{"compound": "Er₂Pd₂In", "space_group": "P4/mbm, tetragonal", "system": "(110)-oriented surface, top layer a half layer of In, then Er", "method": "DFT (r2SCAN)", "work function [eV]": 3.91}
{"compound": "Np₂Co₂In", "space_group": "P4/mbm, tetragonal", "system": "(110)-oriented surface, top layer Np, then 2 In", "method": "DFT (r2SCAN)", "work function [eV]": 3.29}